According to HSE06 hybrid DFT, Nb6Mo5Ni (space group Immm, No. 71) has a near-Fermi-level density of states (DOS, window half-width ≈ 0.4 eV) of 0.528 states/eV per atom.

According to HSE06 hybrid DFT, ScTi2AsO6 (space group R3, No. 146) has a theoretical band gap of 0.0 eV.

At the PET-OMAD-S+D3(BJ) (machine-learned potential) level, ordered GaAs0.5P0.5 (space group Pmc21, No. 26) shows a ΘD (elastic) of 351.2 K.

At the OFR2 level, C3H5NSe2 (space group P-1, No. 2) shows a harmonic average of the effective mass of holes over crystal directions of 1.648 m0.

At the HSE06 hybrid DFT level, Na2LaSbSe4 (space group P2/m, No. 10) shows a theoretical minimum direct band gap of 1.989 eV.

At the MACE-MPA-0 (machine-learned potential) level, AgPt4Zn3 (space group I4/mmm, No. 139) shows a polycrystalline shear modulus in the Voigt-Reuss-Hill approximation of 56.97 GPa, a Young's modulus E in the Hill approximation of 152.7 GPa, an elastic constant C11 of 219.3 GPa, an elastic constant C12 of 135.9 GPa, an elastic constant C13 of 131.8 GPa and an elastic constant C33 of 197.2 GPa.

According to HSE06 hybrid DFT, Y4AuAsSe2 (space group P2/m, No. 10) has a near-Fermi-level density of states (DOS, window half-width ≈ 0.2 eV) of 0.385 states/eV per atom.

According to HSE06 hybrid DFT, Cs2RbKCd4Sb4 (space group C2/m) (at 4 GPa) has a theoretical band gap of 1.1 eV.